Calculated properties

Co2MoSi3 in R3m, No. 160, (11-20) face, 3.8 Å thick film | MACE-MPA-0 (machine-learned potential) | γ_surf: 1.83 J m⁻²
Ca3VN3 in Cmcm, No. 63, (001) face, 12.5 Å thick film | LDA (remark: doubtful: it includes the strain energy of another functional's geometry) | γ_surf: 1.14 J m⁻²